We ran PBEsol on r2SCAN geometries on a Si substitutional on C (Si_{C}) in tantalum hemicarbide (space group P3̄m1, no. 164) (remark: not checked against measurements) and found that its Si impurity formation energy, referenced to bulk Si and diamond is 3.98 eV.
When a Co interstitial (Coᵢ) in Al1 N1 Ti2 (space group P6₃/mmc, no. 194) is calculated with PBEsol on r2SCAN geometries (remark: not checked against measurements), the solution energy of Co relative to bulk Co is 1.27 eV.
We ran HSE06 on r2SCAN geometries on interstitially incorporated Ag in amorphous As₂Se₃ (charge +1, Fermi level at mid-gap, mean over cells' lowest sites) (remark: not checked against measurements; a learned potential made the glass; the guest binds to a flaw of the glass in some cells) and found that its solution energy (atomic Ag reference) is -2.47 eV.
When one H2 molecule in hydrogenated amorphous silicon nitride (a-SiN:H, 20 at.% H, Si₄₄N₆₂H₂₆ supercell) (at one cell's lowest site, centred 2.17 Å from the nearest atom of the undisturbed glass, closest contact H to H 2.12 Å) is calculated with r2SCAN+rVV10 (remark: not checked against measurements; the glass is a bond-switching model), the solution energy E_sol (gas-phase reference, negative = bound) is -0.07 eV and the zero-point energy correction to the solution energy is 0.10 eV.
We ran DD-PBE0 on r2SCAN geometries on an extra Ge atom in fluorosilicate glass (SiOF) with 7% F (charge 0, mean over cells' lowest sites) (remark: not checked against measurements; the glass is a bond-switching model) and found that its solution energy (atomic Ge reference) is -0.36 eV.
When one Ar atom in amorphous SiO2 with one OH group to six Si (modelled as Si36O75H6) (at one cell's lowest site, centred 3.49 Å from the nearest atom of the undisturbed glass, closest contact Ar to O 3.49 Å) is calculated with rev-vdW-DF2 on r2SCAN+rVV10 geometries (remark: not checked against measurements; the glass is a bond-switching model), the solution energy E_sol (gas-phase reference, negative = bound) is -0.26 eV.
When interstitially incorporated Sb in amorphous Si₃N₄ (charge +1, Fermi level at mid-gap, mean over cells' lowest sites) is calculated with DD-PBE0 on r2SCAN geometries (remark: not checked against measurements; a learned potential made the glass; the guest binds to a flaw of the glass in some cells), the solution energy (atomic Sb reference) is 0.80 eV.
We ran r2SCAN on r2SCAN+rVV10 geometries on one Ar atom in a-SiC:H (42 at.% H, Si₄₀C₄₄H₆₀) (at one cell's lowest site, centred 2.26 Å from the nearest atom of the undisturbed glass, closest contact Ar to H 2.44 Å) (remark: not checked against measurements; the glass is a bond-switching model) and found that its solution energy E_sol (gas-phase reference, negative = bound) is 0.29 eV.